Simulation summary

rVV10 run on Se1 Ta2 [P4/nmm], -1.6% uniaxial strain along [110] finished: electronic DOS in a window of about ±0.2 eV centered on the Fermi energy = 0.714 states/eV per atom, E_strained − E_unstrained = 3.802 meV atom⁻¹, uniaxial normal stress (compression negative) = -3.763 GPa
PBEsol run on C1 P1 Sc2 [R-3m] finished: electronic DOS in a window of about ±0.2 eV centered on the Fermi energy = 0.294 states/eV per atom, ⟨vF⟩ = 6.478 10⁵ m/s, G_VRH = 62.79 GPa, VRH Young's modulus = 161.4 GPa, second-order elastic constant C11 = 204.5 GPa, second-order elastic constant C12 = 88.90 GPa
r2SCAN+SOC run on Co1 Ru5 Ta2 [I4/mmm], at 6 GPa finished: electronic DOS in a window of about ±0.2 eV centered on the Fermi energy = 1.021 states/eV per atom
r2SCAN run on Ca3 Ga1 O1 [Pm-3m] finished: electronic DOS in a window of about ±0.2 eV centered on the Fermi energy = 0.659 states/eV per atom
PBEsol run on In3 Ni2 [P-3m1] finished: electronic DOS in a window of about ±0.2 eV centered on the Fermi energy = 0.350 states/eV per atom, ħω_p (directional average) = 5.160 eV, ħω_p,ab = 5.520 eV, intraband plasma frequency ωp (E ∥ c) = 4.351 eV, orientationally averaged ρλ figure of merit = 14.14 10⁻¹⁶ Ω m², ab-plane ρ × λ = 12.59 10⁻¹⁶ Ω m²
r2SCAN run on Pd1 Sc1 Sn1 [P63mc] (remark: doubtful) finished: electronic DOS in a window of about ±0.2 eV centered on the Fermi energy = 0.729 states/eV per atom
HSE06 run on SnTe [P3m1] finished: electronic DOS in a window of about ±0.2 eV centered on the Fermi energy = 0.073 states/eV per atom
HSE03 run on Cu2 In1 Sn3 [P-6m2] finished: electronic DOS in a window of about ±0.2 eV centered on the Fermi energy = 0.419 states/eV per atom
HSE06 run on lanthanum nitride [P63/mmc], on the lattice of YN finished: electronic DOS in a window of about ±0.2 eV centered on the Fermi energy = 0.070 states/eV per atom
LDA run on Y3Sb2Te [P-3m1] finished: electronic DOS in a window of about ±0.2 eV centered on the Fermi energy = 0.298 states/eV per atom, G_VRH = 41.61 GPa, VRH Young's modulus = 104.1 GPa, second-order elastic constant C11 = 123.0 GPa, second-order elastic constant C12 = 34.93 GPa, second-order elastic constant C13 = 52.23 GPa
rVV10 run on S1 Te1 Ti1 [P-6m2], on the lattice of MoSTe finished: electronic DOS in a window of about ±0.2 eV centered on the Fermi energy = 0.957 states/eV per atom
BLYP run on Al3 Cu1 Ru2 [Pm], on the lattice of Ag2CuAl3 finished: electronic DOS in a window of about ±0.2 eV centered on the Fermi energy = 0.799 states/eV per atom
BEEF-vdW run on Sc4InAl [P-6m2], +4.5% shear strain between [0001] and [1-100] finished: electronic DOS in a window of about ±0.2 eV centered on the Fermi energy = 1.395 states/eV per atom, E_strained − E_unstrained = 6.223 meV atom⁻¹, shearing stress = 1.982 GPa
PBEsol run on Cu6 In1 Mg1 [P-6m2] finished: electronic DOS in a window of about ±0.2 eV centered on the Fermi energy = 0.319 states/eV per atom
WC run on Ag2 Pb1 Te4 Zn1 [I-42m], at 4 GPa finished: electronic DOS in a window of about ±0.2 eV centered on the Fermi energy = 0.297 states/eV per atom
PBEsol run on Al2 Nb1 Ni1 [P4/mmm] finished: electronic DOS in a window of about ±0.2 eV centered on the Fermi energy = 0.564 states/eV per atom, ⟨vF⟩ = 4.018 10⁵ m/s, G_VRH = 88.27 GPa, VRH Young's modulus = 223.5 GPa, second-order elastic constant C11 = 255.9 GPa, second-order elastic constant C12 = 108.0 GPa
r2SCAN run on C4 Hf1 Nb1 W2 [Cmmm], on the lattice of HfNbTi2C4 finished: electronic DOS in a window of about ±0.2 eV centered on the Fermi energy = 0.333 states/eV per atom
PBEsol+D3(BJ) run on Ag1 Al6 La1 [P4/mmm], on the lattice of SrAgAl6 finished: electronic DOS in a window of about ±0.2 eV centered on the Fermi energy = 0.331 states/eV per atom
HISS+SOC run on Ge3 Si1 V1 W1 [Cm] finished: electronic DOS in a window of about ±0.2 eV centered on the Fermi energy = 0.268 states/eV per atom
SG4 run on Pd1 Se2 Sn1 [R-3m] finished: electronic DOS in a window of about ±0.2 eV centered on the Fermi energy = 0.568 states/eV per atom, ⟨vF⟩ = 7.141 10⁵ m/s
LDA run on Br6 Cr1 Cu2 [R-3] finished: electronic DOS in a window of about ±0.2 eV centered on the Fermi energy = 0.906 states/eV per atom, degree of spin polarisation around EF = 69.37 %, maximum local spin moment = 2.743 μB
WC run on cadmium selenide [P63/mmc] finished: electronic DOS in a window of about ±0.2 eV centered on the Fermi energy = 0.041 states/eV per atom
HSE06 run on La2 Mg1 Y1 [P4mm], -0.8% biaxial strain in the (001) plane finished: electronic DOS in a window of about ±0.2 eV centered on the Fermi energy = 1.025 states/eV per atom, ⟨vF⟩ = 2.957 10⁵ m/s, E_strained − E_unstrained = 0.673 meV atom⁻¹, average in-plane stress (tensile positive) = -0.310 GPa
r2SCAN run on VCu3 [I4/mmm], on the lattice of VNi3 finished: electronic DOS in a window of about ±0.2 eV centered on the Fermi energy = 0.701 states/eV per atom, ⟨vF⟩ = 2.392 10⁵ m/s, degree of spin polarisation around EF = 49.06 %, maximum local spin moment = 1.604 μB, ħω_p (directional average) = 3.821 eV, ħω_p,ab = 4.332 eV
PBEsol+SOC run on Al2 Cu1 Ru1 [Fm-3m] finished: electronic DOS in a window of about ±0.2 eV centered on the Fermi energy = 0.403 states/eV per atom
mBEEF run on ordered Al0.5In0.5Pt [Cmcm] finished: electronic DOS in a window of about ±0.2 eV centered on the Fermi energy = 0.246 states/eV per atom
WC run on Bi1 Co1 Se1 [Pmn21], on the lattice of CoBiTe finished: electronic DOS in a window of about ±0.2 eV centered on the Fermi energy = 0.496 states/eV per atom
r2SCAN+rVV10 run on Cu1 Ga1 Ti1 Zn1 [Pmmm], on the lattice of TiAuZnGa finished: electronic DOS in a window of about ±0.2 eV centered on the Fermi energy = 0.714 states/eV per atom, ⟨vF⟩ = 3.744 10⁵ m/s
PBEsol run on Nb1 O6 Pb2 Sn1 [R3m] finished: electronic DOS in a window of about ±0.2 eV centered on the Fermi energy = 0.266 states/eV per atom
optPBE-vdW run on tantalum disulfide [R-3m] finished: electronic DOS in a window of about ±0.2 eV centered on the Fermi energy = 0.540 states/eV per atom, ⟨vF⟩ = 4.901 10⁵ m/s
WC run on Al2 Cu1 V1 [P4/mmm], on the lattice of VPtAl2 finished: electronic DOS in a window of about ±0.2 eV centered on the Fermi energy = 0.456 states/eV per atom, ⟨vF⟩ = 3.571 10⁵ m/s
PBEsol run on TiHfNiAu [P4mm], on the lattice of TiTaNiAu finished: electronic DOS in a window of about ±0.2 eV centered on the Fermi energy = 0.623 states/eV per atom, ⟨vF⟩ = 3.438 10⁵ m/s, ħω_p (directional average) = 4.065 eV, ħω_p,ab = 4.326 eV, intraband plasma frequency ωp (E ∥ c) = 3.484 eV, orientationally averaged ρλ figure of merit = 12.39 10⁻¹⁶ Ω m²